Compound; Symmetry; Case; Theory; Remark; Result
Mg2PtO4; Cmmm; -; MACE-MPA-0 (machine-learned potential); -; average volume per atom 11.5 Å³/atom
Sc6S2OSe6; #44; -; HSE06; -; calculated lowest direct band-gap energy E_dir 3.384 eV
Sr2Cu2O5; #55; uniaxial strain ∥ [001]: -3%; HSE06; -; "strain energy 7.559 meV/atom; longitudinal stress in uniaxial tension (+) or compression (−) -6.703 GPa"
LaMn2GeSi; #107; +1.5% biaxial (001) strain at constant perpendicular cell length; MS-PBEl; doubtful; "strain energy 13.50 meV/atom; average in-plane normal stress (+ tensile, − compressive) -5.633 GPa"